amorphous mixed oxide of indium, gallium and zinc in the atomic proportions 1:4:1, O vacancy holding one H (charge 0; as H on metal; the missing O was bonded to 3 Ga and 1 Zn; nearest metals Ga at 1.7 Å, Ga at 1.9 Å, Ga at 2.5 Å, Zn at 2.7 Å and Ga at 3.6 Å)
functional: HSE
remark: not checked against measurements; a learned potential made the glass; it may ionize in a larger cell
energy above the average of the two neighbouring charge states (positive values indicate a form that is never stable): 1.18 eV

amorphous Ga-Zn-O with Ga:Zn = 1:5, O vacancy holding one H (charge 0; as H on metal; the missing O was bonded to 2 Ga and 1 Zn; nearest metals Ga at 1.7 Å, Zn at 2.0 Å, Ga at 2.9 Å, Zn at 3.0 Å and Zn at 3.3 Å)
functional: HSE
remark: not checked against measurements; a learned potential made the glass; it may ionize in a larger cell
energy above the average of the two neighbouring charge states (positive values indicate a form that is never stable): 0.48 eV

amorphous Ga-Zn-O with Ga:Zn = 1:2, interstitial H (charge 0; as H on metal; nearest metals Zn at 1.8 Å, Zn at 1.8 Å, Zn at 2.0 Å, Zn at 2.6 Å and Ga at 2.8 Å)
functional: HSE
remark: not checked against measurements; a learned potential made the glass; the structure isn't a minimum in HSE06
E(q) − ½[E(q−1) + E(q+1)], positive when this form is never stable, hydride only at -1: 2.23 eV

amorphous InGaZnO4 of low density (5.53 g/cm³), interstitial H (charge 0; as H on metal; nearest metals Zn at 1.8 Å, In at 2.4 Å, Zn at 2.5 Å, In at 2.9 Å and Ga at 3.2 Å)
functional: HSE
remark: not checked against measurements; a learned potential made the glass
E(q) − ½[E(q−1) + E(q+1)], positive when this form is never stable, hydride only at -1: 1.99 eV